Calculated properties

Compound; Case; Method; Remark; Result
O DB (two Hf backbonds) + H near the a-HfO₂/ML-WS₂ interface; 1.4 Å into the amorphous HfO2 from interface 2; r2SCAN+rVV10; "one site in one model; this method missed its lab check"; "bond length O-H (q = 0) 0.964 Å; harmonic-approximation O-H stretch wavenumber ν̃ at q = 0 3766 1/cm; anharmonic O-H stretch LVM frequency, charge state 0 3590 1/cm; harmonic ν̃(O–D) for defect charge 0 2742 1/cm; anharmonic O-D stretching frequency, charge state 0 2648 1/cm"
O-deficient site (V_O) with 2 H added, close to the a-HfO₂/a-Al₂O₃ interface; 0.1 Å into the amorphous Al2O3 from interface 1; r2SCAN; "one site in one model; the passivant doesn't stay bonded at the defect; this method missed its lab check"; "bond length O-H (q = +4) 0.970 Å; harmonic-approximation O-H stretch wavenumber ν̃ at q = +4 3678 1/cm; anharmonic O-H stretch LVM frequency, charge state +4 3488 1/cm; harmonic ν̃(O–D) for defect charge +4 2678 1/cm; anharmonic O-D stretching frequency, charge state +4 2577 1/cm"
N_O-H complex near the a-HfO₂/a-In₂O₃ interface; 2.3 Å into the amorphous In2O3 from interface 1; r2SCAN; "one site in one model; the passivant doesn't stay bonded at the defect; its depth differs with its charge; this method missed its lab check"; "bond length O-H (q = +6) 1.004 Å; harmonic-approximation O-H stretch wavenumber ν̃ at q = +6 2931 1/cm; anharmonic O-H stretch LVM frequency, charge state +6 2430 1/cm; harmonic ν̃(O–D) for defect charge +6 2133 1/cm; anharmonic O-D stretching frequency, charge state +6 1883 1/cm"
an O vacancy with added 2 H near the interface of amorphous Hf0.5Zr0.5O2 on amorphous SiO2; 1.2 Å into the amorphous Hf0.5Zr0.5O2 from interface 1; r2SCAN; "one site in one model; this method missed its lab check"; "bond length O-H (q = +2) 1.004 Å; harmonic-approximation O-H stretch wavenumber ν̃ at q = +2 2947 1/cm; anharmonic O-H stretch LVM frequency, charge state +2 2502 1/cm; harmonic ν̃(O–D) for defect charge +2 2145 1/cm; anharmonic O-D stretching frequency, charge state +2 1918 1/cm"
Ge dangling bond (backed by two Si and one Ge) with added OH near the interface of SiO2 on relaxed Si0.5Ge0.5(001); 1.4 Å into the Si0.5Ge0.5 from interface 1; r2SCAN; "one site in one model; its depth differs with its charge; this method missed its lab check"; "bond length O-H (q = 0) 0.965 Å; harmonic-approximation O-H stretch wavenumber ν̃ at q = 0 3694 1/cm; anharmonic O-H stretch LVM frequency, charge state 0 3478 1/cm; harmonic ν̃(O–D) for defect charge 0 2689 1/cm; anharmonic O-D stretching frequency, charge state 0 2575 1/cm"